| crystal | case | method | remark | result |
|---|---|---|---|---|
| amorphous InGaZnO4 (cooled at 270 K/ps) | O atom (neighbours Ga at 1.91 Å (which has 4 O), Zn at 1.94 Å (3 O), Zn at 2.02 Å (3 O), Zn at 2.21 Å (6 O); 3.03 Å from the defect) at an O vacancy (charge 0; the missing O was bonded to 1 In, 1 Ga and 2 Zn; nearest metals Ga at 1.5 Å, In at 1.9 Å, Zn at 2.2 Å, Zn at 2.5 Å and In at 3.5 Å) | r2SCAN ΔSCF | not checked against measurements; a learned potential made the glass | core-level O 1s binding-energy shift (relative to its element's mean in the defect-free film) 0.53 eV |
| amorphous InGaZnO_x (In/Ga/Zn molar ratio 1/3/6) | O atom (neighbours Ga at 1.82 Å (which has 4 O), Zn at 1.98 Å (4 O), Zn at 2.16 Å (4 O), Zn at 2.19 Å (5 O); 2.8 Å from the defect) at an O vacancy holding one H (charge +1; as H on metal; the missing O was bonded to 2 Ga and 2 Zn; nearest metals Ga at 1.9 Å, Zn at 2.1 Å, Zn at 2.5 Å, Ga at 3.0 Å and Zn at 3.1 Å) | r2SCAN ΔSCF | not checked against measurements; a learned potential made the glass; without the cell's charged background, about 0.2 eV higher per unit of positive charge | core-level O 1s binding-energy shift (relative to its element's mean in the defect-free film) -0.23 eV |
| amorphous Al<sub>2</sub>O<sub>3</sub>/amorphous InGaZnO<sub>4</sub> heterostructure | O atom (bonded to 2 Al at 1.70 to 1.77 Å with an angle of 133°; 2.2 Å from the defect's centre; 2.2 Å into the amorphous Al2O3 from the interface) at an O vacancy (charge 0; 0.4 Å into the amorphous Al2O3 from the interface) in a stack | HSE06 ΔSCF | atoms' shifts narrowly missed their lab check; one small model of the interface; includes a wider rearrangement of the stack; not converged with the cell's size | core-level O 1s binding-energy shift (relative to the same atom without the defect) -0.85 eV |
| amorphous SiO<sub>2</sub> with an orthorhombic Hf<sub>0.5</sub>Zr<sub>0.5</sub>O<sub>2</sub>(100) overlayer | O atom (bonded to 2 Zr at 2.04 to 2.17 Å and 1 Hf at 2.15 Å; 2.4 Å from the defect's centre; 1.9 Å into the orthorhombic Hf0.5Zr0.5O2 from the interface) at interstitial H (charge -1; 0.4 Å into the amorphous SiO2 from the interface) in a stack | HSE06 ΔSCF | atoms' shifts narrowly missed their lab check; one small model of the interface; the alloy is an ordered stand-in | core-level O 1s binding-energy shift (relative to the mean line inside the orthorhombic Hf0.5Zr0.5O2 without the defect) -0.37 eV |